First-principles data

According to r²SCAN+rVV10, an O atom (bonded to C, and to 2 Hf of the surface) of intact adsorbed Mo(CO)6 on bare monoclinic HfO2(001) (coverage 0.95 per nm²) (remark: the surface is metastable, as it has a lower form; a bond of the surface opens) has a bond length d(O-C) of 1.37 Å, a shortest adsorbate–surface O–Hf distance of 2.09 Å, a longest O–Hf(surf) bond length of 2.34 Å and a height above the topmost non-hydrogen atom of the adsorbate-free surface of -0.1 Å. At the r²SCAN+rVV10 level, an O atom (bonded to C and Al, and to Si of the surface) of intact adsorbed AlMe2(OiPr) on bare β-Si3N4(0001) (coverage 0.67 per nm²) (remark: the surface is metastable, as it has a lower form; at best metastable, as a reacted form is lower) shows a bond length d(O-C) of 1.49 Å, a bond length d(O-Al) of 1.90 Å, an adsorbate–surface O–Si bond length of 1.72 Å and a height above the topmost non-hydrogen atom of the adsorbate-free surface of 1.3 Å.